Computed values

- cuprous oxide (Cu<sub>2</sub>O) [Pn-3m, #224], +2.4% biaxial strain parallel to (110), zero out-of-plane strain: rigid-ion Morse (force field) (remark: without LO-TO splitting) highest-frequency Γ mode without LO–TO splitting 613 cm-1 [experiment: unstrained Cu2O (Pn-3m): highest zone-centre phonon = 79 meV (Γ4- (Γ15-) mode)]
- HfSiO4 [I41/amd], +2.25% shear strain between [100] and [001]: PET-OMat-S (machine-learned potential) E(ε) − E(0) 1.920 meV atom⁻¹, shearing stress (τ) 2.457 GPa
- AlNi<sub>2</sub> [P-3m1, #164]: LDA D(E) averaged from about 0.2 eV below to about 0.2 eV above E<sub>F</sub> 0.531 states/eV per atom
- Al<sub>2</sub>AsSb [P4/mmm, #123], P = 4 GPa: LDA (remark: doubtful) average v<sub>F</sub> 6.317 10⁵ m/s